| Crystal | Space group | System | Functional | Result |
|---|---|---|---|---|
| YCo2Ge2(100) | I4/mmm | 7.8 Å thick layer | vdW-DF3-opt1 | E_vac − EF 4.55 eV |
| HfZrN | P3m1 | O_N defect, 1 of 9 replaced | DFT-PBEsol | electronic DOS in a window of about ±0.4 eV centered on the Fermi energy 0.726 states/eV per atom |
| Ti4Fe2As3 | - | (010) film, approximately 11 Å in thickness, {10-10}-oriented in the parent hexagonal frame, niobium in place of the outermost titanium | DFT-HSE06 | electronic DOS in a window of about ±0.2 eV centered on the Fermi energy 0.228 states/eV per atom; DOS spin polarization near EF -59.46 %; largest local spin magnetic moment μ_spin 3.032 Bohr magnetons |
| MnIr3Al2(10-10) | P-3m1 | 14.7 Å thick layer | DFT (LDA) | electronic DOS in a window of about ±0.2 eV centered on the Fermi energy 0.604 states/eV per atom; DOS spin polarization near EF 31.98 %; largest local spin magnetic moment μ_spin 3.201 Bohr magnetons |